First-principles data

Crystal	Space group	Case	Theory	Remark	Result
In5NSb4	I-4	-	PBEsol	-	elastic constant C44 29.79 GPa; Poisson's ratio (Hill average) 0.313; longitudinal speed of sound in a polycrystal 3.688 km/s; transverse speed of sound in a polycrystal 1.923 km/s; elastic Debye temperature 207.4 K
2H-silicon	-	(0001) plane strained biaxially by +1.5%	SCC-DFTB (tight binding)	-	energy relative to the unstrained cell 6.293 meV/atom; mean in-plane stress, positive in tension 3.234 GPa
ordered Sn0.5Si0.5P	No. 122	-	PET-MAD-S 1.6 (machine-learned potential)	-	volume 21.6 Å³/atom
ordered Mg0.25Zn0.75F2	No. 71	-	TM	-	volume 11.5 Å³/atom
CuInSnTe3Se	No. 1	-	PBE0-1/3	-	lowest optical phonon at the zone centre (negative if imaginary) 53.15 cm⁻¹
CuBiTiS4	No. 74	-	r2SCAN+rVV10	-	density of states within about 0.4 eV of the Fermi level 0.144 states/eV per atom
MgGaAlSeSTe2	No. 1	(010) plane strained biaxially by +0.5%	GW (G0W0 from r2SCAN)	-	calculated band gap 3.17 eV
zirconium diselenide	No. 166	-	HSE06+D3(BJ)	-	volume 24.5 Å³/atom
BaSr2Ca3	No. 123	-	HSE12s	-	volume 52.7 Å³/atom
ScAg2In	No. 225	-	SCAN	-	energy of formation -0.39 eV/atom
InPS2Se2	No. 1	-	rMGGAC	doubtful: the run may have ended in a false, metastable or unconverged electronic or spin state	calculated band gap 2.73 eV
Zn2Si	No. 225	(001) plane strained biaxially by -1%	r2SCAN+D4	-	density of states within about 0.2 eV of the Fermi level 0.189 states/eV per atom; mean Fermi velocity 10.10 10⁵ m/s; energy relative to the unstrained cell 0.558 meV/atom; mean in-plane stress, positive in tension -0.823 GPa